crystal & symmetry & case & functional & remark & result \\
\hline
MgSi2O5 & Pbcn & - & HSE & - & calculated band gap 6.40 eV \\
Ge$_{34}$Sb$_{5}$ & P-1, #2 & (001) surface & r²SCAN & on (001), O next to Ge, H to Sb & barrier to splitting gaseous H2O in r2SCAN 0.17 eV; barrier to splitting adsorbed H2O in r2SCAN 0.73 eV; transition-state energy for splitting H2O in r2SCAN 0.17 eV; energy of H2O's fragments side by side in r2SCAN -0.46 eV \\
Y$_{4}$Lu$_{6}$Te$_{15}$ & C2/m, #12 & - & r2SCAN+D4 & - & net magnetic moment 0.00 μB per atom \\
SrB2C2 & P4/mbm & - & r²SCAN & - & net magnetic moment 0.00 μB per atom \\
La2YO3TeI & P4/nmm & - & r²SCAN & - & net magnetic moment 0.00 μB per atom \\
GePSe & Pnna & - & r2SCAN+rVV10 & - & formation energy -0.17 eV per atom \\
Li2Mg3Ge2Se8 & P-4 & - & r²SCAN & - & net magnetic moment 0.00 μB per atom \\
Al$_{2}$MgCaSi$_{2}$N$_{6}$ & P1, #1 & - & TASK & - & calculated excess of the least direct gap over the band gap in TASK 0.15 eV \\
Ta$_{4}$Cd$_{3}$HgO$_{14}$ & R-3m, #166 & (11-20) surface & r²SCAN & - & surface energy 1.18 J/m² \\
Rh$_{3}$Ca$_{4}$H$_{12}$ & Im-3m, #229 & (321) surface & r²SCAN & - & surface energy 1.01 J/m² \\
NiMgSiO$_{4}$ & Imma, #74 & - & r2SCAN+U & - & shear modulus 120 GPa; Young's modulus 301 GPa \\
In(SeO4)(OH) & P-1 & (1 0 0)-oriented surface, against: Si & r2SCAN+rVV10 & about 0.9 eV less on a face of like energy & semilocal ionisation energy 9.82 eV; semilocal electron affinity 6.23 eV \\